InAlP2 (R3m), on the lattice of GaAlP2
functional: DFT (PBEsol)
lowest zone-center optical phonon frequency (negative if imaginary): 47.98 1/cm

Lu (P63/mmc), uniaxial [0001] strain of -2.25%, laterally clamped
functional: DFT (PBE)
density of states N(E) averaged over approximately EF ± 0.2 eV: 1.635 states/eV per atom
Fermi-surface average of vF: 3.150 10⁵ m/s
tension-positive uniaxial stress: -2.257 GPa